DFT results

| Formula | Case | Functional | Remark | Result |
|---|---|---|---|---|
| a-In–Ga–Zn–O with cation ratio In:Ga:Zn = 2:3:1 | O atom (bonded to 1 In and 2 Ga; 3.51 Å from the defect) at an O vacancy (charge 0; the missing O was bonded to 1 In and 2 Ga; nearest metals Ga at 1.7 Å, Ga at 1.8 Å, In at 2.6 Å, In at 3.2 Å and Zn at 3.5 Å) | HSE06 on r2SCAN geometries | such values missed their lab check; a learned potential made the glass | nuclear quadrupole coupling constant C_Q of ¹⁷O 4.92 MHz |
| HCl-covered rutile GeO2(110) (5.6 HCl/nm², initially bare) | simulation cell with a 1.07 nm² cross-section parallel to the surface | r2SCAN+rVV10 | from a provisional projection; sensitive to the slab's thickness | mean ICOHP for H-O pairs where the added H binds to 1 O -8.68 eV; average H–O ICOBI of added H atoms coordinated to 1 O 0.70 |